Calculated properties

With AM05, we obtain for Pb incorporated on the B sublattice (Pb_{B}) in tetragonal Mg3BN3 [P4/mmm] (1 out of 8) (remark: doubtful) a net magnetic moment of the simulation cell (spin only) of 0.014 μB and a largest local spin magnetic moment μ_spin of 0.003 μB.
With r2SCAN, we obtain for La incorporated on the Sr sublattice (La_{Sr}) in trigonal BaSrS2O8 [P-3m1] (16.7% La substitution) a lattice parameter a of 5.389 Å, a cell length c of 8.097 Å, an average bond length at the dopant site (6 nearest neighbors) of 2.499 Å and a change in average atomic volume of 0.014 %.
With r2SCAN, we obtain for a neutral Ga vacancy (V_{Ga}) (4-fold site) in tetragonal YZn2Ga2 [P4/nmm] (relative to the pure elements, supercell of 30 atoms) a formation enthalpy of 1.21 eV.
Calculations on a neutral Au vacancy (next to 9 Au and 3 In) in Au2Ag2In [R3m] (35-atom cell) with AM05 yield a density of states within about 0.4 eV of the Fermi energy of 0.325 states/eV per atom.
With PET-OMAD-S (machine-learned potential), we obtain for triclinic Ba2SiGeTe6 [P1] a polycrystalline transverse sound velocity of 1.170 km/s and a ΘD (elastic) of 118.5 K.
Calculations on a neutral Au vacancy (V_{Au}) in tetragonal Mg2AuIn [P4/mmm] (32-atom simulation cell) with PBEsol yield a density of states within about 0.4 eV of the Fermi energy of 0.351 states/eV per atom.
With PBEsol, we obtain for Ir21Al2Cd [Immm] a mean atomic volume of 14.2 Å³ per atom.
With HSE06, we obtain for a neutral vanadium vacancy (Vac_{V}) (site 2 of 3) in tetragonal V3WMo4 [P4/mmm] (32-atom simulation cell) a density of states within about 0.4 eV of the Fermi energy of 0.591 states/eV per atom.
Calculations on a neutral Al vacancy (V_{Al}) (13-fold site) in orthorhombic CoAl3 [Cmcm] (24-atom simulation cell) with optB88-vdW yield a density of states within about 0.4 eV of the Fermi energy of 0.412 states/eV per atom.
With rev-vdW-DF2, we obtain for the neutral Se self-interstitial (Se_{i}) in monoclinic Sr2YAgSe4 [P2/m] (relative to the pure elements, supercell of 32 atoms) (remark: doubtful: it includes the strain energy of another functional's geometry) a formation enthalpy of 1.00 eV.
With optB86b-vdW+SOC, we obtain for the (001) surface of MnAlSi [P4/nmm] (11.4 Å film) a magnetization M of 0.60 μB per atom.
Calculations on Pb incorporated on the Si sublattice (Pb_{Si}) (site 1 of 7) in monoclinic Sn4Ge5Si7 [Cm] (1 out of 14) with r2SCAN yield a substitutional energy of 0.82 eV.
With SevenNet-0 (machine-learned potential), we obtain for orthorhombic BeHg3Te2S2 [Cmm2] a mean atomic volume of 28.0 Å³ per atom.
With optB88-vdW, we obtain for Bi substituting for Si in Sc6PdSi2 [P31m] (1 in 6) (remark: doubtful: it includes the strain energy of another functional's geometry) a substitutional energy of 0.28 eV.
With r2SCAN, we obtain for As incorporated on the Cd sublattice (As_{Cd}) in rocksalt CdS (1 out of 27) a lattice parameter a of 5.467 Å, an average bond length at the dopant site (6 nearest neighbors) of 2.671 Å and a change in average atomic volume of 0.718 %.
Calculations on tetragonal Mg2Sc2Au2AgZn [P-4m2] with HISS yield a density of states within about 0.4 eV of the Fermi energy of 0.407 states/eV per atom.
Calculations on hexagonal YPd2Sn [P6_3/mmc] with PBEsol yield a formation enthalpy of -0.92 eV/atom.
Calculations on rhombohedral YNi4GaAl2 [R-3m] with HISS yield a computed electronic band gap of 0.00 eV.
Calculations on a (100)-oriented surface of tetragonal Au3Cu [I4/mmm] (7.9 Å thick film) with HSE12s yield a density of states within about 0.2 eV of the Fermi energy of 0.261 states/eV per atom.
Calculations on monoclinic NiV2O6 [C2/c] with r2SCAN yield a largest local spin magnetic moment μ_spin of 1.655 μB.
With PBEsol, we obtain for a (110)-oriented surface of tetragonal Ta5Nb4Pt [P4/mmm] (9.3 Å thick film) a density of states within about 0.2 eV of the Fermi energy of 1.056 states/eV per atom.
Calculations on hexagonal TaAg2 [P6/mmm] with PET-OMat-S (machine-learned potential) yield a mean atomic volume of 17.4 Å³ per atom.
With r2SCAN, we obtain for a neutral Pt vacancy (V_{Pt}) in monoclinic Pt2Cu3 [C2/m] (30-site supercell, μ_Pt at the Pt-rich limit) a formation enthalpy of 1.31 eV.
Calculations on hexagonal Mg3Ir2CuIn3 [P-62m] with LDA yield a density of states within about 0.4 eV of the Fermi energy of 0.407 states/eV per atom.
Calculations on Al incorporated on the Sn sublattice (Al_{Sn}) (next to 6 Pd and 3 Pt) in hexagonal PdPtSn [P-62m] (1 out of 9) with HSE12s yield a density of states within about 0.4 eV of the Fermi energy of 0.209 states/eV per atom.
With PBEsol, we obtain for tetragonal YPdBC [P4/nmm] a bulk modulus of 167 GPa.
Calculations on Bi incorporated on the Ta sublattice (Bi_{Ta}) in triclinic TaNb3Mo [P-1] (1 out of 6) with HSE06 yield a density of states within about 0.4 eV of the Fermi energy of 0.797 states/eV per atom.
With HSE06, we obtain for a neutral Sn vacancy (V_{Sn}) (10-fold site) in tetragonal MgYSn2 [I-42m] (relative to the pure elements, supercell of 32 atoms) (remark: doubtful: it includes the strain energy of another functional's geometry) a formation enthalpy of 2.26 eV.
With HSE06+D3(BJ), we obtain for Sb incorporated on the Te sublattice (Sb_{Te}) (site 3 of 3) in triclinic Pt5Se7Te3 [P1] (1 out of 6) a density of states within about 0.4 eV of the Fermi energy of 0.142 states/eV per atom.
With HSE06, we obtain for As incorporated on the N sublattice (As_{N}) in orthorhombic Ti4N [Cmmm] (1 out of 6) a density of states within about 0.4 eV of the Fermi energy of 0.476 states/eV per atom.
Calculations on a (11-20)-oriented surface of rhombohedral Sr3Ni3Ga4 [R3m] (10.3 Å thick film) with r2SCAN+rVV10 (remark: doubtful: it includes the strain energy of another functional's geometry) yield a γ_surf of 1.21 J/m2.
With HSE06, we obtain for a (010)-oriented surface of orthorhombic AcBr2I [Cmcm] (12.2 Å thick film) a computed minimum direct band gap of 4.002 eV.